Crystal  Space group  Case  Theory  Remark  Result  experiment
hexagonal ZnSe  P6$_3$/mmc  -  PBE+D3(BJ)  -  E$_f$ -0.41 eV/atom  ZnSe (F-43m): formation enthalpy = -163 kJ/mol (298 K)
trigonal HfGeSi$_2$O$_8$  P3m1  -  r²SCAN+rVV10  -  theoretical minimum vertical band gap 4.639 eV  -
monoclinic AlGaInP$_3$  Cm  at 4 gigapascals  RPBE+D3  -  hole effective mass (harmonic mean over directions) 0.287 m_0  -
tetragonal MoGe$_2$  -  (001)-plane biaxial strain: +1%  PET-MAD-S 1.6 (machine-learned potential)  -  lowest optical phonon frequency at Γ (imaginary shown as negative) 174.5 1/cm  -
monoclinic ordered Ge$_{0.5}$Si$_{2.5}$N$_4$  Pm  (010)-plane biaxial strain: +0.5%  HSE06@PBE  -  theoretical minimum vertical band gap 5.714 eV  -
tetragonal ScLaCoO$_4$  I4mm  -  CHGNet 0.3.0 (machine-learned potential)  -  lowest optical phonon frequency at Γ (imaginary shown as negative) -217.2 1/cm  -
HgZnS2  P63mc  +6.75% shear strain between [1-100] and [0001]  HSE06@PBE  -  theoretical band gap E$_g$ 1.37 eV  -
monoclinic ordered Ge$_{2.5}$Si$_{0.5}$N$_4$  Pm  -  HSEsol  -  theoretical band gap E$_g$ 3.98 eV  -
orthorhombic SeMoO$_6$  Amm2  -  rev-vdW-DF2  -  volume 13.0 A^3/atom  -
cubic TiGd$_3$C  Pm$\bar{3}$m  -  SevenNet-0 (machine-learned potential)  -  volume 25.1 A^3/atom  -
Ge2SbGaTe5  P3m1  +1.6% biaxial strain in the (0001) plane, other dimensions held  rev-vdW-DF2  -  D(E) averaged from about 0.2 eV below to about 0.2 eV above E$_F$ 0.282 states/eV per atom; elastic strain energy 4.171 meV per atom; ⟨σ$_∥$⟩ (tension positive) 1.463 GPa  -
hexagonal Mo$_3$TaAs$_4$  P$\bar{6}$m2  -  PBE  -  lattice constant a 6.750 angstrom; c-axis length 3.383 angstrom; crystal density 9.562 g/cc; ⟨d$_{NN}$⟩ 2.575 angstrom; min. Ta–1NN distance 2.605 angstrom; longest Ta–neighbour distance in the first coordination sphere 2.605 angstrom  -
rhombohedral Ti$_2$C  R$\bar{3}$m  -  LDA  doubtful: it includes the strain energy of another functional's geometry  E$_f$ -0.69 eV/atom  -
trigonal Bi$_2$LaLi$_3$  P$\bar{3}$m1  (0001)-plane biaxial strain: +2%  r²SCAN+D3(BJ)-ATM  -  elastic strain energy 5.463 meV per atom; ⟨σ$_∥$⟩ (tension positive) 1.758 GPa  -
Sc2GaAlO6  Cm  -  PBEsol  -  E$_f$ -3.08 eV/atom  -
orthorhombic Mo$_2$WNbS$_8$  Pmm2  ε_[100] = +2.4%, uniaxial  r²SCAN+rVV10  -  D(E) averaged from about 0.4 eV below to about 0.4 eV above E$_F$ 0.273 states/eV per atom  -
half-Heusler SnPtTi  -  (001)-plane biaxial strain: +3%  PBEsol  -  crystal density 10.02 g/cc; ⟨d$_{NN}$⟩ 2.693 angstrom; min. Ti–1NN distance 2.693 angstrom; longest Ti–neighbour distance in the first coordination sphere 2.693 angstrom; lattice strain perpendicular to the (001) planes -3.006 %  -
tetragonal PtMn$_4$Fe$_3$  I4/mmm  -  r2SCAN  doubtful: it includes the strain energy of another functional's geometry  E$_f$ 0.52 eV/atom  -
monoclinic ordered InAl$_{0.5}$Ga$_{0.5}$MgO$_4$  Pm  -  HSE06@PBE  -  theoretical band gap E$_g$ 3.68 eV  -
hexagonal CuTi  P$\bar{6}$m2  -  AM05  -  D(E) averaged from about 0.2 eV below to about 0.2 eV above E$_F$ 1.068 states/eV per atom; ⟨v$_F$⟩ 2.960 10⁵ m/s  -
monoclinic CdSnSeTe  Pm  -  PET-OMAD-S (machine-learned potential)  doubtful: it includes the strain energy of another functional's geometry  E$_f$ -0.35 eV/atom  -
cubic perovskite TiSrO$_3$  -  ε_[111] = +1.2%, uniaxial  rigid-ion Morse (force field)  -  elastic strain energy 1.617 meV per atom; σ (uniaxial, tension positive) 3.568 GPa  -
CuAl  P-6m2  -2.25% uniaxial strain along [0001]  LDA  without LO-TO splitting  maximum zone-center phonon frequency (no LO-TO splitting) 338 1/cm  -
trigonal NbZr$_2$N$_3$  P$\bar{3}$m1  (0001)-plane biaxial strain: +2%  PBE  -  D(E) averaged from about 0.2 eV below to about 0.2 eV above E$_F$ 0.373 states/eV per atom  -